* Sc4Zn3Al (R-3m), (11-20) surface, 11.7 Å film: r²SCAN density of states within about 0.2 eV of the Fermi level 0.922 states/eV per atom
* inverse Heusler Fe2CoAl(110), d_slab = 4.0 Å: PBEsol density of states within about 0.2 eV of the Fermi level 0.986 states/eV per atom, spin polarisation near the Fermi level -41.52 %, largest spin moment on one atom 2.401 μB
* Au2GaSn2(010) (Cmc2_1), d_slab = 19.4 Å: LDA density of states within about 0.2 eV of the Fermi level 0.297 states/eV per atom
* LaPtGa2 (Cmcm): HSE06 density of states within about 0.2 eV of the Fermi level 0.498 states/eV per atom
* Mn3Co (Fm-3m): r²SCAN density of states within about 0.2 eV of the Fermi level 0.781 states/eV per atom, mean Fermi velocity 2.357 10⁵ m/s, spin polarisation near the Fermi level -42.07 %, largest spin moment on one atom 3.839 μB
* Sc3Pt2 (P-3m1), (10-10) surface, 15.7 Å film: PBEsol+SOC density of states within about 0.2 eV of the Fermi level 0.779 states/eV per atom
* Pt2NiCu3 (C2/m), (100) surface, 3.9 Å film: r²SCAN density of states within about 0.2 eV of the Fermi level 0.896 states/eV per atom
* Mg3Y3Cu2Ga (P-62m): PBEsol (remark: doubtful) density of states within about 0.2 eV of the Fermi level 0.676 states/eV per atom
* Y2Pt2In3 (C2/m): HISS+SOC density of states within about 0.2 eV of the Fermi level 0.551 states/eV per atom
* InTeS2 (R-3m): r²SCAN density of states within about 0.2 eV of the Fermi level 0.341 states/eV per atom, mean Fermi velocity 5.402 10⁵ m/s
* YGeS(101) (P4/nmm), d_slab = 10.3 Å: LDA (remark: doubtful) density of states within about 0.2 eV of the Fermi level 0.217 states/eV per atom
* Mg2LaAu4Zn(11-20) (R-3m), d_slab = 4.5 Å: r²SCAN density of states within about 0.2 eV of the Fermi level 0.528 states/eV per atom
* Mg5Pd(101) (P4/mmm), d_slab = 12.4 Å: r²SCAN density of states within about 0.2 eV of the Fermi level 0.364 states/eV per atom
* Y6PdBi2(10-10) (P-62m), d_slab = 21.7 Å: HSE12s density of states within about 0.2 eV of the Fermi level 0.954 states/eV per atom
* Sc2Co2Zn(100) (Immm), d_slab = 5.9 Å: HSE06 density of states within about 0.2 eV of the Fermi level 0.574 states/eV per atom
* VMoN2(11-20) (P-6m2), d_slab = 5.6 Å: PBEsol density of states within about 0.2 eV of the Fermi level 0.685 states/eV per atom
* TiV4Cr (C2/m): r²SCAN density of states within about 0.2 eV of the Fermi level 1.479 states/eV per atom
* Mg5La2Y (I4/mmm), (110) surface, 12.9 Å film: HSE06 density of states within about 0.2 eV of the Fermi level 0.773 states/eV per atom
* D0a TiCu3(100), d_slab = 8.5 Å: r²SCAN density of states within about 0.2 eV of the Fermi level 0.738 states/eV per atom
* MnAu2Ag (I-4m2): TASK density of states within about 0.2 eV of the Fermi level 0.309 states/eV per atom, mean Fermi velocity 10.28 10⁵ m/s, spin polarisation near the Fermi level -20.78 %, largest spin moment on one atom 4.407 μB
* Ba3Al2Sn2, (100)-cut slab, thickness: approx. 11 Å: r²SCAN density of states within about 0.2 eV of the Fermi level 1.021 states/eV per atom
* Cu5Zn6(010) (Immm), d_slab = 9.4 Å: HSE12s (remark: doubtful) density of states within about 0.2 eV of the Fermi level 0.247 states/eV per atom
* PdCu2Sn2(11-20) (P-6m2), d_slab = 8.8 Å: optB88-vdW (remark: doubtful) density of states within about 0.2 eV of the Fermi level 0.491 states/eV per atom
* MoAl2 (Cmcm): r²SCAN density of states within about 0.2 eV of the Fermi level 0.272 states/eV per atom